With rev-vdW-DF2, we obtain for CH3CH2I* → C2H5* + I* on Ir(111) precovered with 11.6 F/nm² (lateral cell area: 1.03 nm²) (remark: this method missed its lab check on clean surfaces' barriers; any barrier to entering the layer is left out) an apparent activation barrier, referenced to the gas-phase reactant of -1.95 eV.
Calculations on the reaction Ru(C2H5)Cp(CO)2* → Ru(C2H5)Cp(CO)* + CO* on Ru(0001) precovered with 5.0 C2H5 per nm² (1.59 nm² cell) with r2SCAN+rVV10//rev-vdW-DF2 (remark: the same calculation in rev-vdW-DF2 missed its lab check on clean surfaces' barriers; the layer rearranges into a higher form than its reference, and a lower one may exist; the search may have missed a lower arrangement of the layer; any barrier to entering the layer is left out) yield an apparent activation barrier, referenced to the gas-phase reactant of -0.96 eV.
With r2SCAN+rVV10//rev-vdW-DF2, we obtain for the reaction Al(CH3)3* → Al(CH3)2* + CH3* on Mo(321) precovered with 3.0 (CH3)3CN per nm² (1.67 nm² cell) (remark: the same calculation in rev-vdW-DF2 missed its lab check on clean surfaces' barriers; the layer has a lower arrangement that the search missed; the layer rearranges into a higher form than its reference, and a lower one may exist; the search may have missed a lower arrangement of the layer) an apparent activation barrier, referenced to the gas-phase reactant of -1.29 eV.
Calculations on the reaction Rh(EtCp)(cod)* → Rh(cod)* + (EtCp)* on Rh(111) precovered with 5.7 NH per nm² (1.57 nm² cell, cod: 1,5-cyclooctadiene) with RPBE//rev-vdW-DF2 (remark: any barrier to entering the layer is left out; the saddle is mainly another motion than the bond's breaking) yield an apparent activation barrier, referenced to the gas-phase reactant of 2.57 eV.
With r2SCAN+rVV10//rev-vdW-DF2, we obtain for the reaction Ti(N(CH3)2)3(Cp)* → Ti(N(CH3)2)2(Cp)* + N(CH3)2* on Si-terminated C54-TiSi2(111) precovered with 8.8 Cl per nm² (lateral cell area: 1.82 nm²) (remark: the same calculation in rev-vdW-DF2 missed its lab check on clean surfaces' barriers; the surface itself rearranges; counts from the reactant's rearranged layer; the top may be too high, as its layer is in a higher form than the reactant's; may include a further rebuilding of the surface; any barrier to entering the layer is left out) an apparent activation barrier, referenced to the gas-phase reactant of 0.07 eV.